Simulation summary

When Ho2Co3Ge5 [C2/c] is calculated with r2SCAN, the Ge 4p orbital occupancy per atom is 2.9 and the occupied Ge 4p band centre relative to EF is -3.82 eV.
We ran r2SCAN on Mg3CuGa3Ge2 [P-62m] and found that its Ge 4s orbital occupancy per atom is 1.5, its occupied Ge 4s band centre relative to EF is -8.81 eV, its Ge 4p orbital occupancy per atom is 3.5 and its occupied Ge 4p band centre relative to EF is -3.29 eV.
We ran r2SCAN+rVV10 on CeGeI6 [C2/m] and found that its Ce 5d orbital occupancy per atom is 2.1, its Ce 4f orbital occupancy per atom is 1.1, its VBM-referenced center of mass of the occupied Ce 4f partial DOS is -0.87 eV, its Ge 4s orbital occupancy per atom is 1.9, its VBM-referenced center of mass of the occupied Ge 4s partial DOS is -6.45 eV and its Ge 4p orbital occupancy per atom is 1.9.
When La2CuGe3 [Fmmm] is calculated with r2SCAN, the Ge 4s orbital occupancy per atom is 1.3, the occupied Ge 4s band centre relative to EF is -9.06 eV, the Ge 4p orbital occupancy per atom is 2.9 and the occupied Ge 4p band centre relative to EF is -3.02 eV.
We ran r2SCAN+rVV10 on C26H34N8NiO6S2 [P-1] and found that its N 2p orbital occupancy per atom is 3.0, its VBM-referenced center of mass of the occupied N 2p partial DOS is -5.78 eV, its H 1s orbital occupancy per atom is 0.6, its VBM-referenced center of mass of the occupied H 1s partial DOS is -6.18 eV, its Ni 3d orbital occupancy per atom is 8.2 and its VBM-referenced center of mass of the occupied Ni 3d partial DOS is -1.76 eV.
When Sr3Ni2Ge3 [Cmcm] is calculated with r2SCAN, the Ni 3d orbital occupancy per atom is 8.9, the occupied Ni 3d band centre relative to EF is -1.79 eV, the Ge 4s orbital occupancy per atom is 1.7, the occupied Ge 4s band centre relative to EF is -8.28 eV, the Ge 4p orbital occupancy per atom is 3.5 and the occupied Ge 4p band centre relative to EF is -2.17 eV.
When YRh2Ge [P6_3/mmc] is calculated with r2SCAN, the Ge 4p orbital occupancy per atom is 2.8 and the occupied Ge 4p band centre relative to EF is -3.96 eV.
We ran r2SCAN+rVV10 on C6H12O2 [P-1] and found that its C 2p orbital occupancy per atom is 2.9, its VBM-referenced center of mass of the occupied C 2p partial DOS is -3.69 eV, its H 1s orbital occupancy per atom is 0.7, its VBM-referenced center of mass of the occupied H 1s partial DOS is -3.91 eV, its O 2p orbital occupancy per atom is 4.5 and its VBM-referenced center of mass of the occupied O 2p partial DOS is -2.95 eV.
When La2PdCu3Al4 [P-4m2] is calculated with r2SCAN, the Cu 3d orbital occupancy per atom is 9.7, the occupied Cu 3d band centre relative to EF is -3.35 eV, the Al 3p orbital occupancy per atom is 2.3 and the occupied Al 3p band centre relative to EF is -2.53 eV.
When LaHfSbO6 [P-31c] is calculated with r2SCAN, the Sb 5s orbital occupancy per atom is 0.7, the VBM-referenced center of mass of the occupied Sb 5s partial DOS is -7.04 eV, the Sb 5p orbital occupancy per atom is 1.0, the VBM-referenced center of mass of the occupied Sb 5p partial DOS is -4.02 eV, the O 2p orbital occupancy per atom is 4.9 and the VBM-referenced center of mass of the occupied O 2p partial DOS is -1.69 eV.
When La2CoRh3As4 [P-4m2] is calculated with r2SCAN, the Rh 4d orbital occupancy per atom is 8.3, the occupied Rh 4d band centre relative to EF is -2.87 eV, the As 4s orbital occupancy per atom is 1.5, the occupied As 4s band centre relative to EF is -11.79 eV, the As 4p orbital occupancy per atom is 3.5 and the occupied As 4p band centre relative to EF is -4.11 eV.
When Ta2Pd [Fmmm] is calculated with r2SCAN, the Ta 5d orbital occupancy per atom is 4.0, the occupied Ta 5d band centre relative to EF is -2.12 eV, the Pd 4d orbital occupancy per atom is 9.2 and the occupied Pd 4d band centre relative to EF is -3.67 eV.
When Ce5SmN6 [C2/m] is calculated with r2SCAN, the N 2p orbital occupancy per atom is 3.9 and the occupied N 2p band centre relative to EF is -2.87 eV.
When C12H11HgI2N3O2 [P-1] is calculated with r2SCAN+rVV10, the N 2p orbital occupancy per atom is 3.4, the VBM-referenced center of mass of the occupied N 2p partial DOS is -5.35 eV, the H 1s orbital occupancy per atom is 0.6, the VBM-referenced center of mass of the occupied H 1s partial DOS is -6.19 eV, the I 5p orbital occupancy per atom is 5.5 and the VBM-referenced center of mass of the occupied I 5p partial DOS is -2.00 eV.
We ran r2SCAN on AgGa5 [Cmmm] and found that its Ag 4d orbital occupancy per atom is 9.7, its occupied Ag 4d band centre relative to EF is -5.32 eV, its Ga 4s orbital occupancy per atom is 1.2, its occupied Ga 4s band centre relative to EF is -5.34 eV, its Ga 4p orbital occupancy per atom is 1.9 and its occupied Ga 4p band centre relative to EF is -4.37 eV.
When Co2NiIr [I-4m2] is calculated with r2SCAN, the Co 3d orbital occupancy per atom is 7.7, the occupied Co 3d band centre relative to EF is -2.89 eV, the Ni 3d orbital occupancy per atom is 8.8, the occupied Ni 3d band centre relative to EF is -2.17 eV, the Ir 5d orbital occupancy per atom is 8.1 and the occupied Ir 5d band centre relative to EF is -3.54 eV.
We ran r2SCAN on CePmS3 [Pnma] and found that its Ce 5d orbital occupancy per atom is 1.7, its Ce 4f orbital occupancy per atom is 1.2, its VBM-referenced center of mass of the occupied Ce 4f partial DOS is -0.32 eV, its Pm 5d orbital occupancy per atom is 1.8, its S 3p orbital occupancy per atom is 4.7 and its VBM-referenced center of mass of the occupied S 3p partial DOS is -2.98 eV.
When Rb3KBr4 [Pm-3m] is calculated with r2SCAN+rVV10, the Rb 4p orbital occupancy per atom is 6.0, the VBM-referenced center of mass of the occupied Rb 4p partial DOS is -8.62 eV, the K 3p orbital occupancy per atom is 6.0, the VBM-referenced center of mass of the occupied K 3p partial DOS is -11.71 eV, the Br 4p orbital occupancy per atom is 5.8 and the VBM-referenced center of mass of the occupied Br 4p partial DOS is -0.41 eV.
We ran r2SCAN on Sc4NiGe8 [Pmm2] and found that its Sc 3d orbital occupancy per atom is 1.9, its occupied Sc 3d band centre relative to EF is -2.08 eV, its Ni 3d orbital occupancy per atom is 8.9, its occupied Ni 3d band centre relative to EF is -2.62 eV, its Ge 4s orbital occupancy per atom is 1.4 and its occupied Ge 4s band centre relative to EF is -8.65 eV.
When Sr13Al6Ge8O [C2/m] is calculated with r2SCAN, the Al 3p orbital occupancy per atom is 2.5, the occupied Al 3p band centre relative to EF is -2.52 eV, the Ge 4s orbital occupancy per atom is 1.5, the occupied Ge 4s band centre relative to EF is -7.88 eV, the Ge 4p orbital occupancy per atom is 3.9 and the occupied Ge 4p band centre relative to EF is -1.49 eV.
We ran r2SCAN+U on K2Cu3Ge5O14 [P-1] and found that its Ge 4p orbital occupancy per atom is 1.0, its VBM-referenced center of mass of the occupied Ge 4p partial DOS is -5.08 eV, its O 2p orbital occupancy per atom is 5.1 and its VBM-referenced center of mass of the occupied O 2p partial DOS is -3.30 eV.
We ran r2SCAN on YCu2Zn10 [Fmmm] and found that its Y 4d orbital occupancy per atom is 3.0, its occupied Y 4d band centre relative to EF is -2.10 eV, its Cu 3d orbital occupancy per atom is 9.8, its occupied Cu 3d band centre relative to EF is -3.36 eV, its Zn 3d orbital occupancy per atom is 10 and its occupied Zn 3d band centre relative to EF is -7.63 eV.
We ran r2SCAN on GdGa [Cmcm] and found that its Gd 5d orbital occupancy per atom is 2.0, its occupied Gd 5d band centre relative to EF is -1.50 eV, its Gd 4f orbital occupancy per atom is 7.0, its occupied Gd 4f band centre relative to EF is -5.21 eV, its Ga 4s orbital occupancy per atom is 1.1 and its occupied Ga 4s band centre relative to EF is -6.09 eV.
We ran r2SCAN+rVV10 on Rb3LaSb2Te6 [C2/m] and found that its Rb 4p orbital occupancy per atom is 6.0, its VBM-referenced center of mass of the occupied Rb 4p partial DOS is -11.14 eV, its La 5d orbital occupancy per atom is 1.8, its La 4f orbital occupancy per atom is 0.2, its VBM-referenced center of mass of the occupied La 4f partial DOS is -0.79 eV and its Sb 5s orbital occupancy per atom is 2.0.